First-principles data

near-interfacial O vacancy in the am-Al2O3/SnO(001) heterostructure, distance to interface 2 = 4.9 Å, in a-Al2O3, Al coordination number 3 by TASK (remark: one site in one model; one charge is only metastable; a lower structure may be missing; the same calculation in HSE06 missed its lab check) → transition level above valence band of SnO (+2/0) -0.15 eV